vdW-DF2 run on SH(ads) on clean Cu(111), adsorbed without dissociation, 1.14/nm² finished: shortest adsorbate–surface S–Cu distance = 2.38 Å